Formula & Space group & Case & Theory & Remark & Result \\
\hline
a-HfO2 functionalized with OH at 6.7 groups/nm² & - & F atom (in ClF, which has no bond to the surface; bonded to Cl; accepting an H bond from O) of reacted ClF3 (split into ClF (with no bond to the surface) and 2 × F (on Hf)), at a coverage of 0.84/nm² & PBEsol ΔSCF on r²SCAN+rVV10 geometries & not checked against measurements; one small patch, and a learned potential made the glass; other products may be lower; less sure, as electrons probably drifted into a level that the hole pulls down & ΔE_B(F 1s) vs. the mean for inequivalent Cl-bound F in ClF3(g) -3.57 eV \\
bare RuAl(110) surface & - & F atom (bonded to C) of intact adsorbed CF, at a coverage of 1.00/nm² & RPBE ΔSCF on r²SCAN+rVV10 geometries & not checked against measurements; at best metastable, as a reacted form is lower & chemical shift of the fluorine 1s binding energy relative to fluorine bonded to hydrogen in HF vapour, corrected by adding the work function of the adsorbate-free surface -3.75 eV \\
hydroxylated α-Al2O3(0001), with 15.3 bridging OH per nm² & - & F atom (in F4P; bonded to P; F-P 1.59 Å; one of 2 alike) of reacted PF5 (split into F4HOP (with OH from the slab, with no bond to the surface) and F (on Al)), coverage 0.73 per nm² & r²SCAN ΔSCF on r²SCAN+rVV10 geometries & not checked against measurements; other products may be lower & ΔE_B(F 1s) vs. the mean for inequivalent P-bound F in PF5(g) -3.33 eV; initial-state part of the F 1s shift (relative to F bonded to P in gaseous PF5, the mean over its unlike such atoms) -2.40 eV; final-state (screening) part of the F 1s shift (relative to F bonded to P in gaseous PF5, the mean over its unlike such atoms) -0.93 eV \\
Mo(110)-(2×1) with 0.5 ML of O in threefold hollow sites & - & F atom (bonded to C; one of 3 alike) of intact adsorbed hexafluorobutadiene, at a coverage of 0.89/nm² & PBEsol ΔSCF on r²SCAN+rVV10 geometries & not checked against measurements; a bond of the surface opens & F 1s core-electron binding energy (CEBE) shift vs. isolated C4F6 (F attached to C, 1.31 Å from the adjacent heavy atom), with the work function of the surface without adsorbate added -3.61 eV \\
α-cristobalite SiO2(101) surface with 4.9 single silanol groups per nm² & - & F atom (bonded to Zr; one of 4 alike) of intact adsorbed ZrF4, at a coverage of 0.61/nm² & r²SCAN ΔSCF on r²SCAN+rVV10 geometries & not checked against measurements & F 1s core-level shift (CLS) from the line of F bound to Zr in gas-phase ZrF4 -1.49 eV; initial-state part of BE(F 1s) − BE(1s of Zr-bonded F in ZrF4 gas) -0.73 eV; F 1s BE shift due to final-state effects, referenced to F bound to Zr in ZrF4 vapor -0.76 eV \\
bare NiSi(010), in the setting Pnma, whose b is the shortest axis & - & F atom (bonded to C; one of 2 alike) of intact adsorbed CF2, coverage 0.89 per nm² & PBEsol ΔSCF on r²SCAN+rVV10 geometries & not checked against measurements; the thin slab distorts; the surface is metastable, as it has a lower form; at best metastable, as a reacted form is lower; a bond of the surface opens & chemical shift of the fluorine 1s binding energy relative to fluorine bonded to carbon in CF2 vapour, corrected by adding the work function of the adsorbate-free surface -4.77 eV \\
bare AlN(10-10) surface & - & F atom (in F4W; bonded to W; F-W 1.83 Å) of reacted WF6 (split into F4W (on Al and N) and 2 × F (on Al)), at a coverage of 1.08/nm² & r²SCAN ΔSCF on r²SCAN+rVV10 geometries & not checked against measurements; other products may be lower & F 1s core-level shift (CLS) from the line of F bound to W in gas-phase WF6 -3.95 eV; initial-state part of BE(F 1s) − BE(1s of W-bonded F in WF6 gas) -2.20 eV; F 1s BE shift due to final-state effects, referenced to F bound to W in WF6 vapor -1.75 eV \\
anatase TiO2(001) hydroxylated to 4.7 terminal OH groups/nm² & - & F atom (in F5Mo; bonded to Mo, and to Ti of the surface; F-Mo 1.99 Å, F-surface Ti 2.12 Å) of reacted MoF6 (split into F5MoO (with O from the slab, on Ti) and F (on Ti)), at a coverage of 0.78/nm² & r²SCAN ΔSCF on r²SCAN+rVV10 geometries & not checked against measurements; the real surface's full reconstruction is left out; other products may be lower & F 1s core-level shift (CLS) from the line of F bound to Mo in gas-phase MoF6 -1.55 eV; initial-state part of BE(F 1s) − BE(1s of Mo-bonded F in MoF6 gas) -0.59 eV; F 1s BE shift due to final-state effects, referenced to F bound to Mo in MoF6 vapor -0.96 eV \\
clean Ru(0001) & - & F atom (in F3S; bonded to S; one of 3 alike) of reacted SF6 (split into F3S (on Ru) and 3 × F (on Ru)), at a coverage of 0.99/nm² & RPBE ΔSCF on r²SCAN+rVV10 geometries & not checked against measurements; other products may be lower & chemical shift of the fluorine 1s binding energy relative to fluorine bonded to sulfur in SF6 vapour, corrected by adding the work function of the adsorbate-free surface -3.74 eV \\
adsorbate-free Ge(100) with buckled Ge-Ge dimers in a p(2×2) arrangement & - & F atom (bonded to Ge of the surface; F-surface Ge 1.76 Å) of reacted XeF2 (split into Xe (with no bond to the surface) and 2 × F (on Ge)), at a coverage of 0.78/nm² & HSE06 ΔSCF on r²SCAN+rVV10 geometries & not checked against measurements; other products may be lower & F 1s core-level shift (CLS) from the line of F bound to Xe in gas-phase XeF2 -2.38 eV \\
bare NiAl(110) & - & F atom (bonded to Al of the surface) of reacted CF3 (split into CF2 (on Ni) and F (on Al)), coverage 1.08 per nm² & r²SCAN ΔSCF on r²SCAN+rVV10 geometries & not checked against measurements; other products may be lower & chemical shift of the fluorine 1s binding energy relative to fluorine bonded to hydrogen in HF vapour, corrected by adding the work function of the adsorbate-free surface -6.05 eV; initial-state contribution to the F 1s core-level shift relative to F bonded to H in gas-phase HF, with the work function of the adsorbate-free surface added -1.41 eV; screening term in ΔE_B(F 1s) relative to H-bound F in HF(g), with the adsorbate-free work function φ added to the Fermi-referenced E_B -4.64 eV \\
adsorbate-free Si(100) with buckled Si-Si dimers in a p(2×2) arrangement & - & F atom (bonded to C; one of 6 alike) of intact adsorbed hexafluorobutadiene, at a coverage of 0.85/nm² & r²SCAN ΔSCF on r²SCAN+rVV10 geometries & not checked against measurements & F 1s core-level shift relative to F bonded to C in gas-phase C4F6 (heavy-atom neighbor at 1.31 Å) -3.65 eV; initial-state part of the F 1s shift (relative to F bonded to C in gaseous C4F6, 1.31 Å from its heavy neighbour) -1.65 eV; final-state (screening) part of the F 1s shift (relative to F bonded to C in gaseous C4F6, 1.31 Å from its heavy neighbour) -2.00 eV \\
zinc-blende GaAs & F-43m & F on As's site, charge +2, atom: F with 2 Ga at 2.06 to 2.07 Å, part of the defect & PBEsol ΔSCF on r²SCAN geometries & such values missed their lab check, which had only other elements; one k-point can split like atoms by about 0.3 eV & F 1s core-level shift with respect to F_As in the 0 charge state 0.56 eV \\
a-InGaZnO4 functionalized with OH at 6.9 groups/nm² & - & F atom (bonded to Ga and Zn of the surface) of reacted F2 (split into F (on Ga and Zn) and F (on Ga)), at a coverage of 0.86/nm² & HSE06 ΔSCF on r²SCAN+rVV10 geometries & not checked against measurements; one small patch, and a learned potential made the glass; the surface is metastable, as it has a lower form; other products may be lower & F 1s core-level shift with respect to F bound to another F in gaseous F2 -8.16 eV \\
GaN (gallium nitride) & - & vacant Ga site adjacent to F in an interstitial position, charge -2, atom: F with 1 N at 1.47 Å, part of the defect & HSE06 ΔSCF on r²SCAN geometries & such values missed their lab check, which had only other elements & F 1s core-level shift with respect to F_N in the +2 charge state -2.71 eV \\
CaF2 & Fm-3m & vacancy of Ca, charge -2, atom: F with 3 Ca at 2.25 Å, 2.6 Å from the defect & HSE06 ΔSCF on r²SCAN geometries & such values missed their lab check, which had only other elements & F 1s core-level binding energy shift from the defect-free crystal -1.65 eV \\